Relaxed structures from a DFT study of a Si vacancy near the interface of SiO2 on Si(111)

They can include metastable forms and reference structures, such as a clean host or a free molecule. Learned potentials proposed many of the starting structures, and made any amorphous part.

A periodic cell (H6O85Si181, charge -2, net moment 2 μB), relaxed in r2SCAN:
272
Lattice="11.5491 0 0 0 13.3358 0 -0.2515 0.7446 30.4363" pbc="T T T"
Si 9.567 10.233 0.509
Si 7.598 0.261 0.568
Si 9.659 3.597 0.579
Si 1.974 3.482 0.742
Si 0.066 6.952 0.673
Si 5.613 10.387 0.747
Si 3.772 0.423 0.847
Si 5.721 3.669 0.776
Si 7.705 6.964 0.812
Si 3.77 7.055 0.763
Si 1.865 10.48 0.756
Si 9.728 12.6 0.817
Si 0.016 2.375 1.408
Si 7.692 2.518 1.354
Si 1.932 5.771 1.446
Si 9.668 5.828 1.444
Si 11.524 9.212 1.389
Si 7.611 9.254 1.426
Si 5.722 5.912 1.498
Si 5.709 12.578 1.54
Si 1.752 12.737 1.487
Si 3.733 9.269 1.566
Si 3.879 2.573 1.736
Si 9.725 12.588 3.448
Si 7.712 2.521 3.745
Si 0.005 2.562 3.755
Si 1.921 5.846 3.813
Si 5.754 5.896 3.848
Si 9.645 5.864 3.803
Si -0.03 9.221 3.761
Si 7.67 9.245 3.788
Si 1.95 12.572 3.805
Si 3.818 9.233 3.894
Si 5.774 12.559 3.873
Si 3.853 2.561 4.025
Si 9.646 1.397 4.495
Si -0.012 11.466 4.508
Si 7.792 11.496 4.474
Si -0.001 4.752 4.614
Si 7.699 4.753 4.555
Si 1.88 8.085 4.579
Si 5.761 8.123 4.62
Si 9.598 8.106 4.563
Si 1.887 1.433 4.654
Si 5.807 1.438 4.656
Si 3.842 4.8 4.685
Si 3.84 11.459 4.657
Si 9.619 1.402 6.884
Si 7.698 4.759 6.922
Si 1.895 8.086 6.938
Si 9.606 8.098 6.939
Si -0.029 11.437 6.889
Si 7.734 11.447 6.874
Si 1.897 1.425 7.002
Si 5.79 1.423 7
Si -0.007 4.761 6.964
Si 3.84 4.782 7.018
Si 5.768 8.108 6.973
Si 3.84 11.437 7
Si -0.035 0.297 7.747
Si 7.715 0.3 7.736
Si 9.612 3.628 7.696
Si 5.782 3.656 7.741
Si -0.021 6.984 7.743
Si 7.687 6.977 7.742
Si 1.885 10.313 7.708
Si 5.799 10.342 7.718
Si 9.62 10.323 7.728
Si 3.84 0.325 7.779
Si 1.909 3.652 7.767
Si 3.83 7.006 7.755
Si -0.04 0.284 10.112
Si 3.837 0.312 10.143
Si 7.698 0.286 10.093
Si 1.913 3.642 10.115
Si 5.79 3.643 10.087
Si 9.614 3.633 10.058
Si -0.003 6.977 10.102
Si 3.837 6.981 10.102
Si 7.688 6.971 10.113
Si 1.885 10.29 10.07
Si 5.787 10.32 10.087
Si 9.619 10.311 10.1
Si 3.835 9.21 10.838
Si -0.027 2.52 10.859
Si 7.708 2.506 10.858
Si 3.861 2.559 10.875
Si 1.923 5.859 10.896
Si 5.751 5.852 10.889
Si 9.626 5.857 10.859
Si -0.027 9.183 10.92
Si 7.702 9.201 10.89
Si 1.895 12.499 10.864
Si 5.773 12.527 10.906
Si 9.59 12.516 10.938
Si -0.023 2.513 13.208
Si 7.72 2.491 13.21
Si 3.873 2.573 13.224
Si 9.643 5.854 13.213
Si 3.824 9.192 13.186
Si 1.88 12.468 13.217
Si 1.936 5.845 13.257
Si 5.742 5.828 13.252
Si -0.042 9.16 13.3
Si 7.701 9.192 13.255
Si 5.763 12.518 13.275
Si 9.56 12.513 13.316
Si 1.944 1.394 13.823
Si 7.72 4.723 13.909
Si 5.753 8.075 13.924
Si 5.777 1.432 14.001
Si 0.01 4.724 14.008
Si 1.93 8.064 14.02
Si 3.828 11.388 14.005
Si 9.631 1.413 14.09
Si 9.573 8.034 14.109
Si -0.069 11.39 14.059
Si 3.828 4.755 14.171
Si 7.645 11.376 14.155
Si 1.978 1.356 16.109
Si 7.744 4.681 16.224
Si 5.742 8.06 16.245
Si 5.772 1.433 16.348
Si 0.042 4.719 16.364
Si 1.944 8.054 16.378
Si 3.794 11.364 16.358
Si 11.41 11.365 16.424
Si 9.655 1.422 16.485
Si 9.534 7.96 16.512
Si 3.823 4.745 16.624
Si 7.588 11.34 16.576
Si 0.112 13.624 17.041
Si 3.852 13.607 17.023
Si 5.857 3.662 17.145
Si 7.502 6.812 17.135
Si 1.821 10.288 17.065
Si 7.66 13.645 17.143
Si 1.869 3.447 17.159
Si 9.663 3.695 17.207
Si 0.024 6.942 17.153
Si 3.907 7.064 17.297
Si 5.604 10.164 17.273
Si 9.51 10.171 17.313
H 3.795 13.659 18.506
O 0.566 13.773 18.637
O 1.595 2.963 18.743
O 6.961 6.505 18.698
O 1.737 10.308 18.704
O 7.464 0.495 18.775
O 6.201 3.904 18.761
O 9.76 3.93 18.854
O 4.184 7.45 18.914
O 5.315 9.848 18.901
O 9.485 9.954 18.971
Si 0.231 6.843 19.483
Si 1.204 1.611 19.55
Si 6.618 5.209 19.636
H 1.272 5.866 19.884
Si 4.597 8.728 19.861
O 10.319 6.291 20.034
O 0.661 8.306 20.11
Si 1.68 9.579 20.13
Si 9.57 4.847 20.184
O 7.921 11.664 20.188
Si 7.986 13.275 20.178
O 2.485 1.032 20.354
Si 8.887 10.385 20.41
O 9.501 13.759 20.415
O 7.982 4.961 20.465
O 3.201 9.206 20.536
O 0.091 1.917 20.682
O 5.382 5.413 20.679
O 5.577 8.474 21.159
O 8.033 9.24 21.17
O 1.167 10.691 21.178
O 7.081 0.534 21.344
Si 10.643 0.897 21.441
O 10.093 10.758 21.396
O 10.175 4.145 21.487
O 4.645 1.442 21.691
Si 3.042 1.434 21.809
Si -0.072 11.309 21.986
O -0.112 12.924 21.954
Si 6.725 9.128 22.125
O 2.525 2.921 22.203
Si 5.227 5.483 22.285
Si 5.968 0.895 22.419
O 10.052 1.777 22.668
O 1.422 6.84 22.673
O 6.302 10.588 22.686
O 6.65 6.032 22.796
O 3.977 6.412 22.762
Si 10.349 3.368 22.874
O 5.12 4.052 23.025
O 2.495 13.758 22.967
H 0.71 7.344 23.072
O 5.521 12.953 23.264
O 6.603 1.979 23.428
O 0.285 3.606 23.409
O 7.059 8.352 23.536
O 0.063 10.81 23.5
Si 1.855 3.403 23.601
Si 2.611 6.317 23.645
Si 6.013 11.582 23.922
O 9.385 3.962 23.997
O 2.479 4.78 24.098
Si 6.963 6.85 24.141
Si 5.897 3.22 24.173
Si 2.152 0.696 24.542
O 2.127 2.293 24.737
O 8.333 6.26 24.804
Si 0.739 10.502 24.917
O 4.808 11.085 24.867
O 7.301 11.858 24.872
O 7.038 4.005 25.015
O 2.289 10.928 24.986
O 0.695 13.531 24.997
Si 8.522 4.662 25.142
O 2.526 7.098 25.067
O 4.758 2.72 25.203
O 5.74 6.602 25.201
O 0.692 8.914 25.154
H 9.833 13.15 25.195
O 3.295 13.296 25.421
Si 3.53 11.705 25.644
Si 11.071 12.882 25.923
O -0.082 11.311 26.032
Si 1.553 7.901 26.078
Si 7.536 12.089 26.464
O 9.212 4.437 26.587
Si 5.57 6.05 26.738
Si 4.621 2.995 26.799
O 7.592 13.665 26.847
O 0.421 7.077 26.915
O 8.901 11.309 26.855
O 5.197 4.502 26.981
O 2.501 8.647 27.157
O 3.741 11.496 27.233
O 6.354 11.428 27.315
O 3.127 2.853 27.407
O 7.005 6.375 27.401
O 4.357 6.824 27.431
O 10.991 13.41 27.437
O 5.501 1.847 27.511
O 7.991 8.949 27.51
O 10.568 9.251 27.605
Si 9.166 10.045 27.832
Si 6.987 1.403 27.92
O 7.837 2.76 27.931
O 4.95 9.292 27.938
O 10.437 2.544 28.011
Si 9.212 3.585 27.98
O 9.501 6.901 27.988
Si 10.911 7.701 27.99
Si 3.782 8.185 28.044
Si 5.026 10.901 28.033
Si 7.974 7.436 28.12
Si 11.107 1.191 28.597
O 1.13 1.533 28.723
Si 2.443 2.474 28.838
O 9.293 4.453 29.342
O 9.136 10.588 29.343
O 7 0.772 29.393
O -0.004 7.625 29.462
O 2.035 3.877 29.566
O 7.434 7.564 29.613
O 3.356 7.934 29.559
O 5.072 11.345 29.564
O 3.52 1.585 29.667
H 5.301 4.393 29.728
H 1.696 11.174 29.698
O 10.367 13.958 29.936

A periodic cell (H6O85Si181, charge -1, net moment 1 μB), relaxed in r2SCAN:
272
Lattice="11.5491 0 0 0 13.3358 0 -0.2515 0.7446 30.4363" pbc="T T T"
Si 11.241 0.357 0.594
Si 9.528 3.62 0.584
Si 9.374 10.6 0.562
Si 1.955 3.518 0.727
Si 3.758 6.902 0.744
Si 11.501 7.042 0.75
Si 1.754 10.315 0.713
Si 5.537 10.374 0.668
Si 8.914 13.042 0.737
Si 3.64 0.412 0.824
Si 7.575 6.895 0.833
Si 5.808 3.433 0.855
Si 7.532 9.24 1.307
Si 7.798 2.189 1.44
Si 11.472 2.548 1.425
Si 1.835 5.799 1.484
Si 9.567 5.84 1.46
Si 3.685 9.165 1.483
Si 11.303 9.342 1.457
Si 1.664 12.549 1.454
Si 5.55 12.546 1.523
Si 5.68 5.732 1.567
Si 3.817 2.541 1.746
Si 9.45 12.583 3.507
Si 7.566 9.224 3.716
Si 7.653 2.48 3.794
Si 11.426 2.519 3.807
Si 1.829 5.816 3.844
Si 9.546 5.846 3.819
Si 3.722 9.184 3.833
Si 11.401 9.23 3.808
Si 1.754 12.519 3.817
Si 5.66 5.838 3.896
Si 5.635 12.521 3.852
Si 3.759 2.515 4.037
Si 7.623 11.446 4.531
Si 11.315 11.472 4.54
Si 9.532 1.341 4.601
Si 1.783 1.394 4.646
Si 7.614 4.716 4.584
Si 11.445 4.724 4.629
Si 1.779 8.071 4.574
Si 5.67 8.092 4.59
Si 9.479 8.091 4.562
Si 3.69 11.413 4.615
Si 5.717 1.396 4.66
Si 3.74 4.752 4.712
Si 7.608 4.723 6.947
Si 1.801 8.059 6.937
Si 9.496 8.07 6.941
Si 7.592 11.393 6.91
Si 11.399 11.408 6.915
Si 1.793 1.379 7.005
Si 5.692 1.38 7.004
Si 9.526 1.379 6.96
Si 3.742 4.738 7.04
Si 11.444 4.725 6.981
Si 5.669 8.075 6.955
Si 3.715 11.392 6.978
Si 9.517 3.604 7.743
Si 11.428 6.957 7.741
Si 1.768 10.28 7.723
Si 5.665 10.297 7.739
Si 9.5 10.288 7.75
Si 3.74 0.28 7.774
Si 7.609 0.257 7.76
Si 11.418 0.26 7.788
Si 1.809 3.609 7.779
Si 5.689 3.614 7.755
Si 7.582 6.947 7.751
Si 3.735 6.972 7.755
Si 7.6 0.249 10.115
Si 11.421 0.25 10.144
Si 3.744 0.27 10.143
Si 1.818 3.603 10.128
Si 5.7 3.605 10.101
Si 9.521 3.608 10.094
Si 3.746 6.945 10.108
Si 7.588 6.942 10.123
Si 11.45 6.944 10.107
Si 1.785 10.251 10.089
Si 5.67 10.277 10.106
Si 9.515 10.274 10.122
Si 3.768 2.52 10.885
Si 7.615 2.472 10.886
Si 11.427 2.487 10.886
Si 1.828 5.827 10.908
Si 5.658 5.816 10.908
Si 9.526 5.834 10.882
Si 11.42 9.147 10.945
Si 3.729 9.167 10.871
Si 7.593 9.169 10.915
Si 1.805 12.462 10.885
Si 5.674 12.487 10.928
Si 9.493 12.481 10.963
Si -0.11 2.48 13.23
Si 3.79 2.536 13.234
Si 7.637 2.459 13.239
Si 9.548 5.829 13.234
Si 3.734 9.147 13.22
Si 1.803 12.435 13.231
Si 1.849 5.814 13.275
Si 5.66 5.792 13.275
Si 11.415 9.124 13.33
Si 7.606 9.159 13.284
Si 5.677 12.477 13.298
Si 9.474 12.479 13.34
Si 1.859 1.363 13.844
Si 5.689 1.394 14.02
Si -0.086 4.698 14.023
Si 7.634 4.691 13.956
Si 5.665 8.034 13.972
Si 3.739 11.348 14.033
Si 9.546 1.379 14.124
Si 1.837 8.03 14.065
Si 11.401 11.363 14.075
Si 3.741 4.72 14.189
Si 9.474 8.004 14.152
Si 7.558 11.344 14.195
Si 1.906 1.33 16.127
Si 7.67 4.638 16.279
Si 5.666 8.012 16.298
Si 5.693 1.388 16.362
Si -0.049 4.698 16.371
Si 1.855 8.02 16.427
Si 3.713 11.321 16.383
Si 11.349 11.342 16.434
Si 9.585 1.385 16.521
Si 3.751 4.711 16.644
Si 9.432 7.923 16.56
Si 7.519 11.307 16.622
Si 3.776 13.563 17.033
Si 1.739 10.258 17.119
Si 0.052 13.599 17.074
Si 1.783 3.438 17.152
Si 5.778 3.607 17.176
Si 7.404 6.749 17.228
Si -0.072 6.909 17.181
Si 7.585 13.619 17.177
Si 9.6 3.652 17.259
Si 3.822 7.023 17.338
Si 5.525 10.129 17.3
Si 9.465 10.147 17.327
H 3.735 13.601 18.512
O 1.473 2.995 18.731
O 0.553 13.763 18.65
O 7.398 0.496 18.805
O 6.123 3.803 18.79
O 6.861 6.396 18.781
O 1.627 10.304 18.755
O 9.743 3.871 18.902
O 4.113 7.399 18.949
O 5.208 9.82 18.915
O 9.542 9.957 18.98
Si 1.184 1.622 19.546
Si 0.127 6.808 19.509
Si 6.539 5.078 19.713
H 1.164 5.829 19.91
Si 4.509 8.694 19.885
O 10.209 6.261 20.046
O 0.555 8.276 20.114
O 7.922 11.64 20.126
O 2.554 1.125 20.245
Si 9.526 4.787 20.236
Si 1.581 9.543 20.172
Si 8.019 13.249 20.16
O 9.555 13.712 20.308
Si 8.873 10.359 20.397
O 7.93 4.817 20.499
O 3.107 9.161 20.547
O 0.111 1.873 20.721
O 5.3 5.196 20.77
O 7.978 9.181 21.044
O 5.507 8.463 21.163
O 1.077 10.618 21.259
Si 10.614 0.86 21.425
O 7.242 13.834 21.416
O 4.813 1.46 21.497
O 10.008 10.715 21.471
O 10.203 4.168 21.553
Si 3.212 1.516 21.658
O -0.168 12.887 21.974
O 2.753 3.017 22.086
Si 6.713 9.109 22.06
Si -0.153 11.273 22.057
Si 6.032 0.877 22.375
Si 5.184 5.384 22.382
O 9.928 1.76 22.595
O 1.451 6.982 22.573
O 6.382 10.589 22.621
O 6.643 5.987 22.705
O 3.952 6.365 22.805
O 2.717 13.816 22.81
Si 10.45 3.285 22.876
H 0.684 7.424 22.944
O 0.444 3.173 23.249
O 5.518 12.927 23.174
O 5.085 4.042 23.3
O 6.586 1.937 23.441
O 7.086 8.325 23.446
Si 2.005 3.366 23.493
Si 2.535 6.367 23.613
O -0.032 10.824 23.591
Si 6.049 11.575 23.854
O 2.267 4.839 24.018
Si 7.042 6.814 24.02
O 9.79 3.999 24.153
Si 6.047 3.183 24.292
Si 2.377 0.731 24.385
O 2.522 2.324 24.622
O 8.472 6.297 24.602
O 0.85 13.647 24.645
O 7.319 4.004 24.805
O 4.845 11.012 24.762
O 7.306 11.892 24.838
H 9.949 13.144 24.844
O 2.314 10.907 24.883
O 2.381 7.14 25.034
Si 0.736 10.612 24.987
Si 8.715 4.746 25.074
O 5.841 6.505 25.085
O 3.398 13.237 25.322
O 0.624 9.055 25.355
Si 3.579 11.641 25.547
O 5.27 2.69 25.618
Si 11.195 13.141 25.606
Si 1.502 7.942 26.13
O 0.079 11.629 26.061
Si 7.545 12.005 26.445
O 9.137 4.703 26.63
Si 5.828 6.211 26.688
O 8.943 11.259 26.789
O 11.038 0.773 26.874
O 0.367 7.154 27
O 7.575 13.525 26.971
O 6.006 4.669 27.143
O 7.111 7.061 27.126
O 3.766 11.384 27.133
Si 5.343 3.177 27.169
O 2.548 8.558 27.197
O 6.365 11.24 27.215
O 4.447 6.737 27.313
O 1.674 1.947 27.743
O 8.661 2.393 27.746
O 3.863 3.33 27.76
O 11.037 3.3 27.79
O 10.639 9.406 27.764
Si 9.491 3.756 27.902
Si 0.085 1.8 27.96
Si 3.829 8.035 28.04
O 4.944 9.199 28.044
Si 9.311 10.302 28.04
Si 5.031 10.811 27.981
O 6.151 2.106 28.082
Si 10.927 7.833 28.102
Si 7.57 1.293 28.167
O 9.499 7.078 28.156
O 8.082 9.262 28.247
Si 7.992 7.654 28.309
Si 2.742 2.683 28.708
O 9.208 4.43 29.349
O 11.304 1.194 29.408
O 9.439 11.189 29.371
O 3.411 7.641 29.533
O 5.054 11.378 29.481
O 3.386 1.527 29.646
O 2.014 3.866 29.57
O 0.036 7.723 29.563
O 7.921 13.986 29.609
O 7.238 7.252 29.661
H 1.526 11.039 29.655
H 5.367 4.253 29.817

A periodic cell (H6O85Si181, charge -2), relaxed in r2SCAN:
272
Lattice="11.5491 0 0 0 13.3358 0 -0.2515 0.7446 30.4363" pbc="T T T"
Si 9.587 3.599 0.599
Si 11.461 0.237 0.705
Si 1.853 10.282 0.733
Si 5.632 10.33 0.712
Si 9.615 10.291 0.653
Si 7.763 0.128 0.773
Si 3.833 0.36 0.819
Si 1.987 3.432 0.781
Si 0.048 6.902 0.755
Si 3.774 6.918 0.773
Si 5.745 3.552 0.872
Si 7.632 6.858 0.868
Si 7.62 9.177 1.365
Si 7.725 2.405 1.463
Si 11.496 2.469 1.469
Si 1.906 5.712 1.512
Si 9.626 5.796 1.492
Si 11.478 9.141 1.488
Si 3.758 9.154 1.524
Si 1.885 12.53 1.46
Si 5.748 12.515 1.548
Si 5.688 5.789 1.6
Si 9.707 12.382 1.717
Si 3.862 2.481 1.776
Si 7.803 2.305 3.846
Si 7.575 9.181 3.78
Si 11.271 9.431 3.819
Si 1.603 12.475 3.825
Si 11.504 2.479 3.855
Si 5.711 5.784 3.932
Si 9.583 5.8 3.851
Si 1.831 5.87 3.87
Si 3.719 9.175 3.873
Si 5.783 12.452 3.903
Si 3.83 2.501 4.063
Si 10.468 11.936 4.223
Si 9.758 1.085 4.639
Si 1.872 1.34 4.63
Si 7.686 4.604 4.6
Si 11.489 4.699 4.644
Si 5.675 8.053 4.615
Si 9.503 8.055 4.564
Si 1.694 8.181 4.574
Si 3.687 11.429 4.586
Si 7.884 11.382 4.597
Si 5.795 1.342 4.672
Si 3.758 4.758 4.719
Si 11.291 11.475 6.72
Si 1.791 8.097 6.93
Si 9.512 8.079 6.947
Si 7.591 11.349 6.945
Si 1.809 1.357 6.997
Si 5.726 1.363 7.017
Si 9.569 1.376 6.975
Si 3.754 4.738 7.046
Si 7.63 4.713 6.958
Si 11.468 4.722 6.994
Si 5.676 8.07 6.973
Si 3.699 11.388 6.95
Si 1.681 10.347 7.63
Si 7.599 6.946 7.748
Si 3.725 6.983 7.746
Si 11.44 6.96 7.739
Si 5.643 10.295 7.746
Si 7.645 0.235 7.759
Si 11.437 0.229 7.801
Si 3.758 0.27 7.767
Si 1.828 3.589 7.776
Si 5.705 3.606 7.753
Si 9.538 3.601 7.751
Si 9.527 10.3 7.765
Si 1.766 10.278 10.021
Si 7.618 0.247 10.112
Si 3.759 0.268 10.138
Si 1.831 3.601 10.126
Si 5.711 3.607 10.1
Si 9.537 3.61 10.1
Si 7.599 6.943 10.121
Si 3.746 6.956 10.099
Si 11.461 6.95 10.104
Si 5.663 10.277 10.107
Si 9.523 10.27 10.127
Si 11.44 0.254 10.151
Si 3.706 9.185 10.843
Si 3.781 2.518 10.883
Si 7.628 2.472 10.882
Si 11.442 2.489 10.892
Si 1.836 5.827 10.902
Si 5.662 5.823 10.896
Si 9.539 5.838 10.88
Si 7.595 9.174 10.909
Si 11.434 9.157 10.935
Si 1.818 12.464 10.883
Si 5.688 12.489 10.926
Si 9.51 12.481 10.964
Si -0.097 2.491 13.234
Si 3.801 2.542 13.232
Si 7.647 2.467 13.234
Si 9.562 5.838 13.231
Si 3.728 9.163 13.196
Si 1.817 12.442 13.229
Si 1.858 5.821 13.269
Si 5.666 5.803 13.262
Si 11.431 9.136 13.318
Si 7.61 9.168 13.276
Si 5.689 12.486 13.296
Si 9.486 12.487 13.339
Si 1.869 1.37 13.847
Si 7.643 4.701 13.941
Si 5.661 8.05 13.949
Si 5.701 1.403 14.023
Si -0.074 4.708 14.029
Si 3.75 11.357 14.031
Si 9.556 1.389 14.122
Si 1.845 8.038 14.058
Si 9.486 8.018 14.133
Si 11.414 11.372 14.075
Si 3.749 4.73 14.181
Si 7.571 11.354 14.194
Si 1.915 1.344 16.132
Si 7.679 4.658 16.261
Si 5.669 8.037 16.274
Si 5.704 1.408 16.368
Si -0.034 4.712 16.379
Si 1.868 8.034 16.418
Si 3.727 11.337 16.381
Si 11.363 11.358 16.436
Si 9.593 1.404 16.519
Si 9.451 7.945 16.537
Si 3.759 4.73 16.636
Si 7.534 11.325 16.623
Si 3.786 13.58 17.038
Si 1.755 10.271 17.113
Si 0.058 13.617 17.08
Si 1.799 3.45 17.162
Si 5.788 3.634 17.169
Si 7.423 6.784 17.183
Si -0.06 6.929 17.18
Si 7.595 13.638 17.183
Si 9.605 3.673 17.251
Si 3.835 7.044 17.329
Si 5.541 10.148 17.295
Si 9.48 10.161 17.326
H 3.743 13.614 18.518
O 1.508 2.997 18.746
O 6.887 6.455 18.743
O 0.542 13.782 18.664
O 7.414 0.522 18.815
O 6.129 3.857 18.784
O 1.647 10.307 18.752
O 9.733 3.898 18.898
O 4.125 7.425 18.942
O 5.232 9.838 18.916
O 9.557 9.946 18.981
Si 0.147 6.825 19.506
Si 1.192 1.63 19.559
Si 6.55 5.149 19.676
H 1.186 5.841 19.894
Si 4.529 8.713 19.88
O 10.234 6.278 20.058
O 0.585 8.284 20.132
O 7.961 11.657 20.107
Si 9.521 4.817 20.227
Si 1.605 9.556 20.171
Si 8.029 13.266 20.167
O 2.542 1.101 20.277
O 9.551 13.76 20.348
Si 8.898 10.371 20.393
O 7.926 4.884 20.485
O 3.131 9.179 20.553
O 0.125 1.901 20.738
O 5.307 5.323 20.717
O 7.99 9.22 21.067
O 5.527 8.481 21.162
O 1.106 10.641 21.251
Si 10.634 0.886 21.447
O 7.219 13.796 21.426
O 4.787 1.413 21.537
O 10.157 4.168 21.548
O 10.038 10.729 21.463
Si 3.187 1.478 21.699
O -0.149 12.902 21.972
O 2.736 2.978 22.134
Si 6.716 9.145 22.069
Si -0.125 11.289 22.051
Si 5.194 5.475 22.328
Si 6.037 0.88 22.399
O 9.984 1.776 22.644
O 1.407 6.876 22.612
O 6.34 10.622 22.618
O 6.647 6.063 22.7
O 3.949 6.424 22.785
Si 10.436 3.329 22.887
O 2.681 13.785 22.852
H 0.646 7.323 22.989
O 5.109 4.09 23.165
O 0.433 3.346 23.261
O 5.558 12.973 23.281
O 6.616 1.999 23.393
Si 2 3.379 23.53
O 7.099 8.382 23.466
Si 2.556 6.355 23.634
O 0.003 10.833 23.582
Si 6.053 11.575 23.892
Si 7.032 6.867 24.035
O 9.723 4.015 24.148
O 2.402 4.818 24.072
Si 6.017 3.245 24.206
Si 2.313 0.707 24.42
O 8.441 6.319 24.645
O 2.41 2.3 24.663
O 0.79 13.608 24.679
O 7.257 4.045 24.824
O 4.837 11.034 24.798
O 2.318 10.883 24.941
O 7.339 11.806 24.859
H 9.903 13.089 24.879
O 2.397 7.15 25.041
Si 0.737 10.585 24.991
Si 8.671 4.757 25.098
O 5.807 6.581 25.077
O 0.608 9.023 25.322
O 5.107 2.772 25.449
O 3.346 13.238 25.363
Si 3.571 11.648 25.596
Si 11.146 13.079 25.647
Si 1.491 7.935 26.131
O 0.05 11.567 26.073
Si 7.555 11.978 26.466
O 9.12 4.658 26.642
Si 5.755 6.242 26.673
O 10.985 0.669 26.94
O 8.957 11.268 26.858
O 7.546 13.528 26.908
Si 5.153 3.207 27.015
O 0.356 7.125 26.974
O 5.839 4.68 27.066
O 7.066 7.014 27.167
O 2.498 8.583 27.217
O 6.373 11.23 27.241
O 3.78 11.417 27.181
O 4.383 6.78 27.295
O 3.678 3.283 27.629
O 5.985 2.11 27.849
O 8.54 2.402 27.8
O 10.982 3.176 27.809
O 10.646 9.368 27.798
Si 9.46 3.711 27.924
O 1.598 1.76 27.953
O 4.918 9.21 28.049
Si 5.041 10.819 28.024
Si 7.385 1.327 28.059
Si -0.004 1.674 28.07
O 9.486 7.044 28.112
Si 10.924 7.783 28.102
Si 3.786 8.064 28.061
Si 9.322 10.272 28.086
O 8.083 9.231 28.237
Si 7.986 7.621 28.317
Si 2.727 2.609 28.746
O 9.244 4.422 29.361
O 9.453 11.142 29.427
O 11.07 1.09 29.488
O 0.041 7.608 29.547
O 5.103 11.361 29.526
O 7.49 14.041 29.539
O 3.566 1.553 29.645
O 2.023 3.798 29.61
O 3.401 7.656 29.555
O 7.279 7.224 29.69
H 1.626 10.973 29.673
H 5.367 4.299 29.821
